compound & space group & theory & remark & total magnetic moment per atom [μ_B/atom] \\
\hline
Zr$_3$Co$_8$Ga & R3m, rhombohedral & r2SCAN & - & 0.78 \\
CaGa$_2$Te$_4$ & Cccm, orthorhombic & r2SCAN+rVV10 & - & 0.00 \\
ScAu2 & Imma & r2SCAN & - & 0.00 \\
AgIn$_3$As$_2$Te$_2$ & P$\bar{4}$m2, tetragonal & HSE06 & - & 0.00 \\
Ti$_2$Cu$_3$ & I4/mmm, tetragonal & r2SCAN & the magnetic order is undecided & 0.00 \\
Sr$_2$MnS$_3$ & Pnma, orthorhombic & r2SCAN+rVV10 & - & 0.00 \\
LaGaBi$_2$ & P6/mmm, hexagonal & r2SCAN & - & 0.00 \\
BaMg$_3$SiN$_4$ & Cm, monoclinic & r2SCANh & - & 0.00 \\